DFT results

formula  symmetry  case  method  remark  electron affinity [eV]
Cu2CdGeSeTe3  Cm  (010) surface, 4.3 Å film  PBEsol  -  4.2
GeS  -  copper substituting for germanium (Cu_{Ge}) in a sheet, 1 in every 16 substituted  HISS  doubtful  6.3
Ga3B2NP4(11-20) slab  R3m  3.4 Å thick  WC  -  3.8
MgCdS2(010) slab  Pmc21  21.1 Å thick  r2SCAN  -  3.9
CdSbO2Cl  P21/m  (010) surface, 6.0 Å film  vdW-DF3-opt1  -  3.6
Mg2ZrO4(010) slab  C2/m  8.3 Å thick  HISS+SOC  -  1.8
Mg3Bi2(0001) slab  R-3c  14.3 Å thick  LAK  -  4.4
BaRuPtO6  P312  (11-20) surface, 10.5 Å film  r²SCAN+rVV10  -  5.3
ZrTiI4  -  sheet  HSE06  -  3.9
LaHI2  -  neutral hydrogen-site vacancy (V_{H}) in a sheet, 64-atom simulation cell  HSE06  -  3.3
Cd4HgSeTe4(010) slab  Cm  6.8 Å thick  HISS  -  3.6
Cd2Zn3S5  C2  (100) surface, 13.2 Å film  PBEsol+D3(BJ)  -  4.5